crystal; space group; case; functional; remark; result
Ba2LaCu5S6; C2/m; N substituting for S (3-fold site), 1 in 12; HSE06 hybrid DFT; -; "computed largest energy gap near the Fermi level 0.910 eV; computed highest occupied to lowest unoccupied eigenvalue gap 0.683 eV; net spin magnetisation per cell 1 Bohr magnetons; largest atomic spin magnetic moment 0.246 Bohr magnetons"
AlCo₂Zr₂; C2/m, No. 12; -; r2SCAN meta-GGA; -; mean atomic volume 15.8 Å3/atom
IrNbTaTi; F-43m, No. 216; neutral Nb-on-Ta antisite, simulation box of 32 atoms; GGA-PBEsol; -; density of states N(E) averaged over approximately E_F ± 0.4 eV 0.770 states/eV per atom
Li2SrSiO4; I-42m; neutral Si-on-Li antisite, 32-atom cell, from the pure elements; MACE-MPA-0+D3(BJ) (machine-learned potential); -; E_f 5.22 eV
YSi2; -; (110) film, about 8 Å thick; rev-vdW-DF2; -; work function φ 4.05 eV
MnRh3Ga2; P-3m1; -; r2SCAN meta-GGA; -; net spin moment 0.77 μB per atom
rubidium trichlorostannate; P2₁/m, No. 11; -; r²SCAN+D3(BJ)-ATM; doubtful; hole effective mass (harmonic mean over directions) 1.159 mₑ
BaRh2Sb; R-3m; (11-20) surface, 4.5 Å film; HSE06 hybrid DFT; doubtful: it includes the strain energy of another functional's geometry; E_surf 1.06 J/m²